DFT results

clean Mo(110), F atom (in F4Mo; bonded to Mo, and to Mo of the surface; one of 3 alike) of reacted MoF6 (split into F4Mo (on Mo) and 2 × F (on Mo)), coverage 0.89 × 10¹⁴ cm⁻²
functional: r2SCAN ΔSCF on r2SCAN+rVV10 geometries
remark: its lab check passed, but had no case like this; other products may be lower
F 1s binding energy (referenced to the Fermi level, calibrated to one measured line): 684.45 eV

(0001) face of AlN with three quarters of its outermost aluminum atoms bound to NH₂ and the remainder to NH₃, F atom (no bond to the surface; accepting 3 H bonds from N) of reacted hexafluorobutadiene (split into C4HF5 (with H from the slab, on N) and F (with no bond to the surface)), coverage 1.00 × 10¹⁴ cm⁻²
functional: HSE06 ΔSCF on r2SCAN+rVV10 geometries
remark: its lab check passed, but had no case like this; the slab has an unscreened polarization field; the slab's own field lowers the top's lines by roughly 0.55 eV against the substrate's; other products may be lower
F 1s BE (vs. E_vac of the adsorbate-free surface, one-point calibration to experiment): 686.15 eV

clean TiN(100) surface, F atom (bonded to C, and to Ti of the surface; one of 2 alike) of intact adsorbed hexafluorobutadiene, coverage 0.86 × 10¹⁴ cm⁻²
functional: PBEsol ΔSCF on r2SCAN+rVV10 geometries
remark: its lab check passed, but had no case like this; partly dissociated, with a bond stretched by over 18%; at best metastable, as a reacted form is lower
F 1s binding energy (referenced to the Fermi level, calibrated to one measured line): 685.43 eV

α-quartz SiO2(0001) with 9.7 F per nm², surface F atom (bonded to Si; level with the surface's top heavy atom; one of 7 alike)
functional: PBEsol ΔSCF on r2SCAN+rVV10 geometries
remark: its lab check passed, but had no case like this
F 1s binding energy (referenced to the vacuum level, calibrated to one measured line): 693.37 eV

clean Ru(0001), F atom (in F5Mo; bonded to Mo) of the adsorbed product of the step MoF6 → MoF5* + F*, coverage 0.99 × 10¹⁴ cm⁻²
functional: r2SCAN ΔSCF on r2SCAN+rVV10 geometries
remark: its lab check passed, but had no case like this; the product may have lower forms
F 1s binding energy (referenced to the Fermi level, calibrated to one measured line): 683.87 eV

clean (1̄11) face of ZrO₂ in the monoclinic phase, F atom (bonded to 2 Zr of the surface) of reacted SiF4 (split into F3Si (on O and Zr) and F (on Zr)), coverage 0.75 × 10¹⁴ cm⁻²
functional: HSE06 ΔSCF on r2SCAN+rVV10 geometries
remark: its lab check passed, but had no case like this; other products may be lower
F 1s BE (vs. E_vac of the adsorbate-free surface, one-point calibration to experiment): 689.05 eV

clean NiSi(010) surface (indexed in Pnma with b as the shortest axis), F atom (in FSi; bonded to Si) of reacted SiF2 (split into FSi (on Ni and Si) and F (on Si)), coverage 0.89 × 10¹⁴ cm⁻²
functional: PBEsol ΔSCF on r2SCAN+rVV10 geometries
remark: its lab check passed, but had no case like this; the thin slab distorts; the surface is metastable, as it has a lower form; other products may be lower
F 1s binding energy (referenced to the Fermi level, calibrated to one measured line): 685.05 eV

hydroxylated (1̄11) face of monoclinic-phase HfO₂ bearing 2.3 terminal and 2.3 bridging OH groups per square nanometer, F atom (bonded to Xe, and to Hf of the surface) of intact adsorbed XeF2, coverage 0.76 × 10¹⁴ cm⁻²
functional: HSE06 ΔSCF on r2SCAN+rVV10 geometries
remark: its lab check passed, but had no case like this; at best metastable, as a reacted form is lower; less sure, as electrons probably drifted into a level that the hole pulls down
F 1s BE (vs. E_vac of the adsorbate-free surface, one-point calibration to experiment): 690.59 eV

bare Ir(111), F atom (bonded to C; one of 3 alike) of intact adsorbed CF3, coverage 0.98 per nm²
functional: RPBE ΔSCF on r2SCAN+rVV10 geometries
remark: its lab check passed, but had no case like this
F 1s binding energy (referenced to the Fermi level, calibrated to one measured line): 685.55 eV

am-Al₂O₃ with a surface F concentration of 7.2 at./nm², surface F atom (bonded to Al; 0.5 Å below the surface's top heavy atom; one of 2 alike)
functional: r2SCAN ΔSCF on r2SCAN+rVV10 geometries
remark: its lab check passed, but had no case like this; one small patch, and a learned potential made the glass; the surface is metastable, as it has a lower form
F 1s binding energy (referenced to the vacuum level, calibrated to one measured line): 690.53 eV

(0001) surface of β-Si₃N₄ with NH₂ and NH coverages of 6.0 and 6.0 nm⁻², F atom (bonded to Cl; accepting an H bond from N; one of 3 alike) of intact adsorbed ClF3, coverage 0.67 × 10¹⁴ cm⁻²
functional: HSE06 ΔSCF on r2SCAN+rVV10 geometries
remark: its lab check passed, but had no case like this; at best metastable, as a reacted form is lower; less sure, as electrons probably drifted into a level that the hole pulls down
F 1s BE (vs. E_vac of the adsorbate-free surface, one-point calibration to experiment): 687.90 eV

(100)-oriented Si₀.₅Ge₀.₅ in the 2×1 dimer reconstruction with one chemisorbed H at every dimer atom, F atom (bonded to Si of the surface) of reacted NF3 (split into F2N (on Ge) and F (on Si)), coverage 0.82 × 10¹⁴ cm⁻²
functional: PBEsol ΔSCF on r2SCAN+rVV10 geometries
remark: one random arrangement of the alloy; other products may be lower
F 1s BE (vs. E_vac of the adsorbate-free surface, one-point calibration to experiment): 690.23 eV

F-terminated Si(100)-(2×1) (one F per dimer atom), surface F atom (bonded to Si of the adsorbate; 0.3 Å above the adsorbate-free surface's top heavy atom) beside reacted SiHCl3 (split into Cl2FHSi (with F from the slab, with no bond to the surface) and Cl (on Si)), coverage 0.85 × 10¹⁴ cm⁻²
functional: HSE06 ΔSCF on r2SCAN+rVV10 geometries
remark: its lab check passed, but had no case like this; other products may be lower
F 1s BE (vs. E_vac of the adsorbate-free surface, one-point calibration to experiment): 692.23 eV

clean RuAl(110) surface, F atom (bonded to Al and Ru of the surface) of adsorbed atomic F, coverage 1.00 × 10¹⁴ cm⁻²
functional: PBEsol ΔSCF on r2SCAN+rVV10 geometries
remark: its lab check passed, but had no case like this
F 1s binding energy (referenced to the Fermi level, calibrated to one measured line): 684.30 eV

clean Co(0001), F atom (bonded to 3 Co of the surface) of the adsorbed product of the step MoF6 → MoF5* + F*, coverage 1.19 × 10¹⁴ cm⁻²
functional: RPBE ΔSCF on r2SCAN+rVV10 geometries
remark: its lab check passed, but had no case like this; the product may have lower forms
F 1s binding energy (referenced to the Fermi level, calibrated to one measured line): 683.69 eV

fluorinated bixbyite Y2O3(111), with 9.3 F per nm², surface F atom (bonded to 4 Y; 1.6 Å below the surface's top heavy atom)
functional: r2SCAN ΔSCF on r2SCAN+rVV10 geometries
remark: its lab check passed, but had no case like this; one of several forms of this termination
F 1s binding energy (referenced to the vacuum level, calibrated to one measured line): 690.15 eV

bare C54-TiSi2(001), F atom (bonded to Ti of the surface; one of 3 alike) of reacted SF6 (split into F3S (on Si) and 3 × F (on Ti)), coverage 0.64 per nm²
functional: PBEsol ΔSCF on r2SCAN+rVV10 geometries
remark: its lab check passed, but had no case like this; the thin slab distorts; the surface is metastable, as it has a lower form; other products may be lower
F 1s binding energy (referenced to the Fermi level, calibrated to one measured line): 683.89 eV